Calculated properties

1. LiNbO3-type lithium tantalate, lead substituting for lithium: DD-RSH-CAM (remark: this charge state isn't settled) minimum Pb–O interatomic distance in charge state +3 2.08 angstrom, off-center distance of the Pb dopant, charge state +3 0.04 angstrom, minimum Pb–O interatomic distance in charge state +1 2.32 angstrom, off-center distance of the Pb dopant, charge state +1 0.41 angstrom
2. monoclinic hafnium oxide, lead substituting for hafnium: HSE06 minimum Pb–O interatomic distance in charge state 0 2.09 angstrom, off-center distance of the Pb dopant, charge state 0 0.04 angstrom, minimum Pb–O interatomic distance in charge state -2 2.23 angstrom, off-center distance of the Pb dopant, charge state -2 0.11 angstrom